| formula | system | functional | remark | Bader charge of the reacting H atom at the transition state [e] |
|---|---|---|---|---|
| clean AlN(10-10) surface | etch step *NH2 + *NH → *N + NH3(g) (NH3 forming from NH2 and a neighbouring NH; once the site has reacted with 3 HBr), lateral cell size: 0.93 nm² | r²SCAN+rVV10 | charges from the smooth valence density | 0.42 |